Simulation summary

formula & space group & system & functional & result \\
\hline
Ti3Sn & Pm-3m & under biaxial strain of -1.6% in the (001) plane & HSE06 & calculated VBM–CBM gap 0.00 eV \\
SrSe2 & Pnnm & - & SCAN+rVV10 & atomic volume 32.9 Å^3/atom \\
SbOCl & P4/nmm & - & HSE06+BSE & n at 589 nm including e–h interaction 2.785 \\
Mn3Co4Ge & P4/mmm & - & PBEsol & ΔE_f -0.10 eV/atom \\
RuPt & P4/mmm & +2.25% shear deformation between [001] and [100] & r²SCAN & lowest optical phonon frequency at Γ (imaginary shown as negative) 152.2 cm^-1 \\
CaMgPb2P4 & I-42m & - & r²SCAN & mass density 4.374 g/cm^3; mean nearest-neighbour (NN) spacing 2.604 Å \\
Zr3Au2In & P4/mmm & - & r²SCAN & a-axis lattice constant 3.142 Å; unit-cell parameter c 12.37 Å; mass density 10.64 g/cm^3; mean nearest-neighbour (NN) spacing 3.000 Å; minimum distance from Au to its nearest neighbors 2.967 Å; largest Au–ligand distance in the first coordination shell 3.142 Å \\
LaNiSn & P63/mmc & - & PET-OMat-S (machine-learned potential) & elastic stiffness c44 27.67 GPa; Poisson's ratio (Hill) 0.422 \\